Computed values

## ordered GeSe$_{0.75}$S$_{0.25}$ in Cm
PBEsol results
mass density: 4.424 g/cc
average nearest-neighbor distance: 2.491 angstrom
unit-cell edge length a: 14.93 angstrom
unit-cell parameter b: 3.604 angstrom
unit-cell parameter c: 10.78 angstrom
β (conventional cell): 133.6 °

## Ta2MoWC3 in R3m
r2SCAN results
mass density: 13.66 g/cc
average nearest-neighbor distance: 2.155 angstrom
unit-cell edge length a: 3.078 angstrom
unit-cell parameter c: 30.13 angstrom
Mo-site bond length averaged over the 6 nearest neighbours: 2.188 angstrom

## ZnHfF$_6$ in R$\bar{3}$
r2SCAN results
mass density: 5.127 g/cc
average nearest-neighbor distance: 2.005 angstrom
unit-cell edge length a: 5.357 angstrom
unit-cell parameter c: 13.99 angstrom
Hf-site bond length averaged over the 6 nearest neighbours: 2.003 angstrom

## InAgSeTe in R$\bar{3}$m
r2SCAN results
mass density: 6.588 g/cc
average nearest-neighbor distance: 2.775 angstrom
unit-cell edge length a: 4.195 angstrom
unit-cell parameter c: 42.60 angstrom
In-site bond length averaged over the 7 nearest neighbours: 3.117 angstrom

## IrCu$_3$ in I4/mmm
r2SCAN results
mass density: 12.95 g/cc
average nearest-neighbor distance: 2.581 angstrom
unit-cell edge length a: 3.686 angstrom
unit-cell parameter c: 7.229 angstrom
Cu-site bond length averaged over the 12 nearest neighbours: 2.590 angstrom

## Na$_4$Hg$_4$TeSe$_3$ in Cm
r2SCAN results
mass density: 5.832 g/cc
average nearest-neighbor distance: 2.660 angstrom
unit-cell edge length a: 18.70 angstrom
unit-cell parameter b: 5.468 angstrom
unit-cell parameter c: 7.510 angstrom
β (conventional cell): 111.0 °

## In$_4$N$_3$As in P3m1
r2SCAN results
mass density: 6.553 g/cc
average nearest-neighbor distance: 2.222 angstrom
unit-cell edge length a: 3.690 angstrom
unit-cell parameter c: 12.38 angstrom
N-site bond length averaged over the 4 nearest neighbours: 2.204 angstrom

## cubic strontium fluoride in Fm$\bar{3}$m, starting from the orthorhombic Pnma phase
r2SCAN results
remark: doubtful: a label or description may not fit the structure that was computed
mass density: 4.297 g/cc
average nearest-neighbor distance: 2.507 angstrom
unit-cell edge length a: 5.791 angstrom
minimum distance from Sr to any other atom: 2.507 angstrom
measured: density = 4.24 g/cm³ (fluorite), a = 5.8 Å (300 K)

## Ti$_4$Ni$_3$PtGe$_4$ in P$\bar{4}$3m
r2SCAN results
mass density: 7.602 g/cc
average nearest-neighbor distance: 2.458 angstrom
unit-cell edge length a: 5.712 angstrom
mean bond length at the Pt site for 8-fold coordination: 2.542 angstrom
mean bond length at the Ni site for 8-fold coordination: 2.451 angstrom

## RhCdIn in Imma
r2SCAN results
mass density: 8.747 g/cc
average nearest-neighbor distance: 2.734 angstrom
unit-cell edge length a: 6.002 angstrom
unit-cell parameter b: 6.470 angstrom
unit-cell parameter c: 6.457 angstrom
mean bond length at the In site for 4-fold coordination: 2.734 angstrom

## VSeTe in P3m1
r²SCAN+rVV10 results
mass density: 6.100 g/cc
average nearest-neighbor distance: 2.568 angstrom
unit-cell edge length a: 3.551 angstrom
unit-cell parameter c: 6.421 angstrom
V-site bond length averaged over the 6 nearest neighbours: 2.612 angstrom

## Ta$_2$Al$_3$ in P4/m
r2SCAN results
mass density: 9.077 g/cc
average nearest-neighbor distance: 2.703 angstrom
unit-cell edge length a: 6.305 angstrom
unit-cell parameter c: 4.076 angstrom
Ta-site bond length averaged over the 12 nearest neighbours: 2.848 angstrom

## silver metagermanate in Cc
r2SCAN results
mass density: 6.229 g/cc
average nearest-neighbor distance: 1.900 angstrom
unit-cell edge length a: 5.732 angstrom
unit-cell parameter b: 11.56 angstrom
unit-cell parameter c: 5.590 angstrom
β (conventional cell): 104.5 °

## K$_2$PtS$_2$ in Cmc2$_1$
r2SCAN results
mass density: 4.503 g/cc
average nearest-neighbor distance: 2.701 angstrom
unit-cell edge length a: 3.625 angstrom
unit-cell parameter b: 11.57 angstrom
unit-cell parameter c: 11.86 angstrom
mean bond length at the Pt site for 4-fold coordination: 2.374 angstrom

## Zr$_6$InZn in Pm$\bar{3}$
r2SCAN results
mass density: 7.001 g/cc
average nearest-neighbor distance: 2.836 angstrom
unit-cell edge length a: 5.567 angstrom
Zn-site bond length averaged over the 12 nearest neighbours: 3.103 angstrom

## Sc$_2$Zr$_2$Si$_3$GeAs$_4$ in Fmm2
r2SCAN results
mass density: 5.463 g/cc
average nearest-neighbor distance: 2.675 angstrom
unit-cell edge length a: 7.258 angstrom
unit-cell parameter b: 7.265 angstrom
unit-cell parameter c: 16.81 angstrom
mean bond length at the Ge site for 8-fold coordination: 2.740 angstrom